Crystal & Space group & System & Theory & Result \\
\hline
Ti4PdAg3 & P4/mmm & on the lattice of Sc4PdAg3 & PBEsol & density of states within about 0.2 eV of the Fermi level 1.371 states/eV per atom; spin polarisation near the Fermi level 22.24 %; largest spin moment on one atom 0.884 μB \\
Pt$_2$PdSi & Fmmm & - & HSE06 & density of states within about 0.2 eV of the Fermi level 0.167 states/eV per atom \\
Ti$_2$TaCd & Fm$\bar{3}$m & - & LAK & density of states within about 0.2 eV of the Fermi level 1.296 states/eV per atom; mean Fermi velocity 2.742 10⁵ m/s \\
CaLaPdAg & Amm2 & - & TPSS & density of states within about 0.2 eV of the Fermi level 0.703 states/eV per atom; mean Fermi velocity 4.012 10⁵ m/s \\